## SiO2 on (111) silicon, interstitial H (charge +1; 0.7 Å into the Si from the interface; nearest its centre are H at 0.0 Å, Si at 1.6 Å and Si at 1.6 Å) in a stack
PBEsol on HSE06 geometries results
remark: atoms' shifts narrowly missed their lab check; one small model of the interface
defect-induced Si 2p core-level binding-energy shift without final-state effects, for an individual atom 3.3 Å from the defect centre: 0.39 eV
defect-induced O 1s core-level binding-energy shift without final-state effects, for an individual atom 3.5 Å from the defect centre: 0.37 eV
defect-induced Si 2p core-level binding-energy shift without final-state effects, for an individual atom 3.6 Å from the defect centre: 0.47 eV
average initial-state O 1s BE shift due to the defect for 2 atoms 3.6 Å from its center: 0.42 eV
defect-induced O 1s core-level binding-energy shift without final-state effects, for an individual atom 3.7 Å from the defect centre: 0.42 eV
defect-induced O 1s core-level binding-energy shift without final-state effects, for an individual atom 3.9 Å from the defect centre: 0.46 eV

## amorphous InGaZnO4 of low density (5.53 g/cm³), O atom (bonded to 2 In and 1 Zn; to 2 In, 1 Ga and 1 Zn without the defect; 1.74 Å from the defect) at interstitial H (charge -1; as a hydroxyl; nearest metals In at 2.5 Å, Ga at 2.6 Å, In at 2.8 Å, In at 2.8 Å and Zn at 2.9 Å)
DFT-r2SCAN results
remark: such values missed their lab check; a learned potential made the glass; it may ionize in a larger cell; metals trap two of the electrons, and in HSE06 such forms are almost never as stable as charge +1
C_Q(¹⁷O): 3.33 MHz
asymmetry η_Q of the quadrupole coupling tensor: 0.85

## TiN(111), with a full layer of O in the places of the next N, and H on one O in three, C atom (bonded to 3 F and C; one of 2 alike) of intact adsorbed hexafluoroacetylacetone (enol), coverage 1.08 per nm²
r2SCAN on r2SCAN+rVV10 geometries results
remark: an idealized termination; a bond of the surface opens
net Bader charge of the carbon atom in the ground state: 1.76 e
Bader charge of C with the core hole (hole charge included): 0.77 e
extra electrons in the adsorbate's Bader volumes with the core hole relative to the ground state (overestimate of charge transfer): 0.53
difference between the highest and lowest initial-state C 1s shifts of like atoms: 0.23 eV

## O vacancy in Mo(110)/m-HfO2(010)/Mo(110), 9.6 Å from the electrode's outer plane at interface 2, in the monoclinic HfO2, at a site bonded to 3 Hf, 9.4×10¹³ per cm²
LAK results
remark: one site in one model; not checked against measurements
ΔE_f at the gate-electrode Fermi level, O2 molecules as reference: 6.78 eV
scavenging energy for moving this site's O to an interstitial site inside the electrode (negative = favourable): 6.17 eV
energy cost of taking O from this site to the nearer interface (negative = energy gain): 1.85 eV

## gas-phase reaction InH3(C2H4) → InH3 + C2H4
r2SCAN-D4//PBE0-D3(BJ) results
remark: this method missed its lab check
bond dissociation energy at 298 K (as an enthalpy): 37.6 kJ mol⁻¹

## bare GaN(0001)-2×2 surface with Ga adatoms, reaction GaCl3(g) → GaCl2* + Cl* (dissociative adsorption; GaCl2 goes to the Ga adatom and Cl to the Ga rest atom) at an adatom and the nearest rest atom (bare Ga and bare Ga), 1.05 nm² cell
rev-vdW-DF2//r2SCAN+rVV10 results
remark: not checked against measurements
binding energy before reaction (negative if bound): -2.92 eV
energy change on going from the separated reactants to the product: -3.42 eV

## Rh(111) with Ni in a quarter of its top layer
RPBE results
remark: the program warned about an electronic state; the added element's arrangement is assumed
workfunction: 4.87 eV

## corundum-type Ga2O3, Ge dopant on a Ga site (Ge_{Ga}), charge +1
DFT-PBEsol results
d(Ge–O) for the 3 closest O atoms: 1.89 angstrom
longitudinal force constant Φ_L(Ge–O) for the 3 O atoms nearest to Ge: 8.3 eV/Å²
4th to 6th shortest Ge–O interatomic distance: 1.99 angstrom
Ge–O stretching force constant for the 4th to 6th nearest O atoms: 3.2 eV/Å²

## lone ruthenium adatom on suspended monolayer 1H-TaS2 with one oxygen dopant replacing an S atom of the upper face
RPBE on rev-vdW-DF2 geometries results
remark: the same calculation in r2SCAN+rVV10 missed its lab check
−ΔE_ads at the most stable site, relative to the free atom: 5.37 eV
E_TS − E_free atom for penetration through the sheet: -1.80 eV
ΔE_min (ref. adatom on pristine sheet): -1.28 eV
ΔE_TS for passing through the sheet (ref. adatom on pristine sheet): 2.30 eV

## gas-phase reaction C2H6 → 2 CH3
r2SCAN+rVV10//PBE0-D3(BJ) results
ΔH_rxn at 298 K: 344.9 kJ mol⁻¹

## hydroxylated α-cristobalite SiO2(101) with 4.9 single silanols per nm², reaction O-H* + SiPh(OMe)3 → O-Si(OMe)3* + C6H6 (first ligand exchange), 1.63 nm² cell
r2SCAN+rVV10 results
ZPE(TS) − ZPE(adsorbed state): -0.14 eV
ZPE contribution to the saddle-point energy relative to the separated reactants: -0.13 eV
ΔZPE_ads before reaction: 0.01 eV
zero-point correction to ΔE_rxn, from the separated reactants to the separated products: 0.03 eV

## reaction SiBr2I* → SiBr2* + I* on Si-terminated ZrSi2(021) (axes c < a < b)
harmonic transition-state theory on r2SCAN+rVV10//rev-vdW-DF2 results
remark: the same calculation in rev-vdW-DF2 missed its lab check on barriers
log10 of the forward rate constant in s⁻¹ at 200 °C: 11.7
log10 of the forward rate constant in s⁻¹ at 300 °C: 11.8
log10 of the forward rate constant in s⁻¹ at 400 °C: 11.9
log10 of the reverse reaction rate per site in s⁻¹ at unit coverages and 300 °C: 2.9

## AlCu(201) surface (C2/m), outer planes as cut: AlCu/Al/Al/Al2Cu at depths of 0.0/0.1/0.8/1.6 Å, axes: 12.1 × 4.1 × 6.9 Å
optB88-vdW//rev-vdW-DF2 results
remark: not checked against measurements
workfunction: 4.68 eV

## defect complex of an oxygen vacancy and an added nitrogen atom near the a-HfO2/a-InGaZn4O7 heterointerface, 1.0 Å into the amorphous HfO2 from interface 1
DFT-HSE06 results
remark: one site in one model
net magnetic moment (spin only) in charge state -1: 0.00 μB
d(N–Zn), shortest bond of the N atom, q = -1: 1.885 angstrom
intrinsic atomic orbital charge, N atom, q = -1: -1.11 e

## amorphous In-Ga-Zn oxide (In:Ga:Zn = 2:2:1), O atom (bonded to 2 In and 1 Ga at 1.97 to 2.21 Å), defect-free, quenched sample 5
LAK on r2SCAN geometries results
remark: such values missed their lab check; a learned potential made the glass
C_Q(¹⁷O): 1.36 MHz

## In-Ga-O in the amorphous phase (In:Ga at. ratio 3:1), In atom (bonded to 5 O; 3.51 Å from the defect) at interstitial H (charge -1; as H on metal; nearest metals In at 1.8 Å, In at 1.9 Å, Ga at 2.8 Å, Ga at 3.2 Å and In at 3.5 Å)
DFT-r2SCAN results
remark: such values missed their lab check, which had only other elements; a learned potential made the glass; usually not the lowest form at this charge
¹¹⁵In NMR quadrupolar coupling parameter C_Q: -293 MHz
asymmetry η_Q of the quadrupole coupling tensor: 0.35

## O-site N in amorphous Ga-Zn mixed oxide ([Ga]:[Zn] = 5:1), at an O site originally bonded to Ga at 1.86 Å, Ga at 1.89 Å, Ga at 1.98 Å, Fermi level at the conduction band minimum, against ½N2 and ½O2
DFT-HSE06 results
remark: a learned potential made the glass; not checked against measurements, and a related check on crystals missed; a single hole may be bound too weakly; one site in one model; may include the glass's own relaxation
ΔE_f (charge 0): 4.45 eV

## antipolar o-ZrO2 (Pbca) with 3.12% of cation sites occupied by Lu and 3.12% by Nb, stress-free, one quasi-random Zr30LuNbO64 cell
r2SCAN+rVV10 results
effective CN of O: 3.4
mean O bond length: 2.145 angstrom

## hydroxylated wurtzite ZnO(0001), with 5.6 bridging OH per nm², surface O atom (bonded to 2 H and Zn; donating 2 H bonds to O; 0.6 Å above the adsorbate-free surface's top heavy atom) beside reacted EtOH (split into C2H5O (on Zn) and H (on O)), coverage 0.92 per nm²
r2SCAN on r2SCAN+rVV10 geometries results
remark: the slab has an unscreened polarization field; other products may be lower
net Bader charge of the oxygen atom in the ground state: -1.34 e
Bader charge of O with the core hole (hole charge included): -0.85 e

## the gas-phase reaction BiMe2(SiMe3) → BiMe2 + SiMe3
ωB97M-V//PBE0-D3(BJ) results
remark: not checked against measurements
bond dissociation energy at 298 K (as an enthalpy): 228.7 kJ mol⁻¹
free energy change ΔG for the reaction at 298 K, 1 bar: 178 kJ mol⁻¹
free energy change ΔG for the reaction at 500 K, 1 bar: 143 kJ mol⁻¹
free energy change ΔG for the reaction at 700 K, 1 bar: 108 kJ mol⁻¹

## freestanding (10-10)-oriented α-Al2O3 (corundum structure, R-3c) film 12 cation layers thick, indexed on a 4.8 × 4.8 × 13.0 Å cell, with 3 H2O taken up on each face per 62 Å² cell
r2SCAN+rVV10 results
remark: not checked against measurements; sensitive to the arrangement of H
absolute vacuum-level difference between the two surfaces: 0.00 eV

## Ni3Si (Pm-3m), B at an interstitial site (B_{i}), most stable site, B next to 6 Ni, B taken from α-rhombohedral B
r2SCAN+rVV10 on rescaled r2SCAN geometries results
remark: not checked against measurements
solution energy E_sol excluding zero-point energy: 0.97 eV

## amorphous Si3N4 with 4.3 NH2 and 4.3 NH per 100 Å² of surface, bis(tert-butylimido)bis(dimethylamido)molybdenum adsorbed, 2.33 nm² cell, gas at 10 Pa
transition-state theory on ωB97M-V//r2SCAN+rVV10 results
remark: not checked against measurements; one patch of a glass that a learned potential made; the slab has a lower form
log₁₀ of the equilibrium fractional surface coverage of the undissociated molecule at 250 °C, reactions excluded: -4.3

## gaseous Si2Cl6⁺, doublet, cation of: hexachlorodisilane (HCDS)
ωB97X-D3(BJ) results
ZPVE: 0.337 eV
harmonic frequency of the softest vibrational mode: 33 cm^-1
highest vibrational frequency in the harmonic approximation: 712 cm^-1